Computed values

* hydroxylated m-HfO$_2$($\bar{1}$11) (2.3 terminal OH/nm², 2.3 bridging OH/nm²), reaction O-[C3H9Si]* + HfCl4 → O-HfCl3* + [C3H9Si]Cl at a full inhibitor layer of (dimethylamino)trimethylsilane (bound by SiMe3(NMe2) + H* → SiC3H9* + C2H7N; 3.1 per nm²), less one molecule per cell,, 10 Pa gas pressure, 1.31 nm² cell: transition-state theory on rev-vdW-DF2//r2SCAN+rVV10 (remark: not checked against measurements; the reference layer relaxed to a lower form; with estimated vibrations) log10 of the rate constant from the adsorbed state in s⁻¹ at 250 °C 0.2